DFT results

r2SCAN+rVV10 gives Cs2AgCuBr4 (space group Fddd) a m*h,a of 8.6 m0 and a b-axis hole effective mass of 31 m0. r2SCAN predicts that RbAgTcF6 (space group P-31c) has a hole effective mass mh* in the (001) plane of 24 m0 and a mh* along c of 15 m0. r2SCAN gives CaAl2SiO6 (space group P1) a hole effective mass along a direction 3° from [10−1] of 6.8 m0 and a hole effective mass at 28 degrees from the direction perpendicular to the bc plane of 33 m0. r2SCAN predicts that tetragonal Fe2O3Pr2S2 (space group I4/mmm) has a hole effective mass mh* in the (001) plane of 3.8 m0. r2SCAN predicts that monoclinic CuF4Pd (space group P21/c) has an effective mass of holes at 10° to the ab-plane normal of 6.5 m0, a b-axis hole effective mass of 9.7 m0 and a hole effective mass mh* at 10° from [100] of 15 m0. r2SCAN+U predicts that rhombohedral In2NiO6Ti (space group R3) has a hole effective mass mh* in the (001) plane of 4.3 m0 and a mh* along c of 5.7 m0. r2SCAN gives monoclinic NaO12Sb3Sr4 (space group P21/c) an effective mass of holes at 11° to the ab-plane normal of 2.6 m0, a b-axis hole effective mass of 3.1 m0 and a hole effective mass mh* at 11° from [100] of 5.3 m0. r2SCAN+rVV10 predicts that tetragonal Bi2ClIO2 (space group P4mm) has a hole effective mass mh* in the (001) plane of 0.52 m0. r2SCAN+rVV10 predicts that monoclinic Cl8Cu3Pd (space group C2/m) has a hole effective mass at 18 degrees from the direction perpendicular to the bc plane of 2.1 m0, a b-axis hole effective mass of 8.3 m0 and a hole effective mass at 18° from the c axis of 10 m0. r2SCAN+U predicts that tetragonal As2FeO8Sc (space group I-4m2) has a hole effective mass mh* in the (001) plane of 2.3 m0 and a mh* along c of 5.5 m0. r2SCAN+rVV10 predicts that monoclinic C9H14ClNO6 (space group C2/c) has a m*h,a of 5.4 m0. r2SCAN+rVV10 gives monoclinic Ce2HfRb2S6 (space group C2/m) a b-axis hole effective mass of 26 m0 and a m*h,a of 33 m0.